Simulation summary

PBEsol on HSE06 bands + SOC run on sodium palladium hydride NaPd2H in Fd-3m (remark: doubtful: the result may have an error that comes from the set-up or the analysis) finished: directionally averaged hole mobility at 300 K = 27.79 cm²/Vs
PET-OMat-S+D3(BJ) (machine-learned potential) run on OsPSb in Pmn21 finished: average volume per atom = 17.8 Å³/atom